Simulation summary

## PbS(111)/YOF(0001) interface
r2SCAN+rVV10 results
work per unit area to separate the interface into two free surfaces: 0.18 J/m^2
shortest nearest-neighbor distance across the interface: 2.86 Å
interface dipole: 0.10 eV